1. B1 C3 Ca4 Co4 [No. 107]: OFR2 (remark: doubtful: it includes the strain energy of another functional's geometry) CaCoC–CaCoB mixing energy (P4/nmm endmembers as reference) 4.638 meV atom⁻¹
2. B1 C1 Ca2 Co2 [No. 74]: LDA (remark: doubtful: it includes the strain energy of another functional's geometry) CaCoC–CaCoB mixing energy (P4/nmm endmembers as reference) 3.352 meV atom⁻¹